Compound  Space group  System  Method  Remark  Result
ScGeSe (100) surface  P4/nmm, #129  11.0 Å thick film  N12  doubtful  D(E) averaged from about 0.2 eV below to about 0.2 eV above E_F 0.322 states/eV per atom
Rb2Cu2HfTe4  C2/m  -  DFT-PBEsol  -  D(E) averaged from about 0.4 eV below to about 0.4 eV above E_F 0.145 states/eV per atom; shear modulus (VRH average) 18.91 GPa; VRH-averaged elastic modulus E 47.68 GPa; Poisson's ratio (Voigt–Reuss–Hill average) 0.261
ordered In0.6Al0.4Sb (100) surface  I-4m2, #119  4.5 Å thick film  hybrid DFT (HSE06)  -  theoretical energy band gap 1.57 eV
Ti6CuTe2  -  (10-10) film, about 12 Å thick (on the ordered crystal's own axes), with Hf for the outermost Ti  mBEEF  -  magnetization M 0.25 μ_B/atom
MgLaZnIn2 (100) surface  I-4m2, #119  9.0 Å thick film  PET-OMat-S (machine-learned potential)  -  E_surf 0.77 J m⁻²
Ta4Cr (100) surface  I4/m, #87  7.2 Å thick film  DFT (r2SCAN)  -  E_surf 3.11 J m⁻²
Ba4SrAu  P21/m  (110) surface, 10.6 Å film  HISS  doubtful: it includes the strain energy of another functional's geometry  E_surf 0.27 J m⁻²
LiRuF6  P312, #149  neutral He in an interstitial position (He_{i}), 24-atom supercell  MS-B86bl  -  total magnetization of the cell 9 μ_B; largest on-site spin moment 2.125 μ_B
Rh3Cu4  I4/mmm, #139  Ag on the Rh site (Ag_{Rh}) (next to 8 Cu and 4 Rh), 16.7% Ag doping  hybrid DFT (HSE06)  -  D(E) averaged from about 0.4 eV below to about 0.4 eV above E_F 0.440 states/eV per atom
ScRhPtZn  F-43m, #216  -  PBEsol+DMFT  -  largest screened d-shell local moment in the paramagnetic phase 0.070 μ_B; max. instantaneous d moment 1.122 μ_B; quasiparticle mass enhancement 1.057
Pd5SnSe2  -  neutral Se-on-Sn antisite in a sheet, 32-atom cell, from the pure elements  hybrid DFT (HSE06)  doubtful: it includes the strain energy of another functional's geometry  ΔE_f 2.60 eV
Li2MgCd3Sc2Te8  C2  -  PET-OMat-S (machine-learned potential)  -  average volume per atom 35.0 Å3/atom
Hf4Pd (110) surface  I4/mmm, #139  9.0 Å thick film  DFT (r2SCAN)  -  work function Φ 3.87 eV
Y2Sc3In3N8  Cmm2  -  DFT (r2SCAN)  -  a-axis length 6.648 angstrom; lattice constant b 9.241 angstrom; length of lattice vector c 6.623 angstrom
Pt4SSe6Te  P1, #1  -  DFT (r2SCAN)  -  D(E) averaged from about 0.4 eV below to about 0.4 eV above E_F 0.224 states/eV per atom
Nb3Al2 (100) surface  P4/mbm, #127  10.4 Å thick film  AM05  -  D(E) averaged from about 0.2 eV below to about 0.2 eV above E_F 0.775 states/eV per atom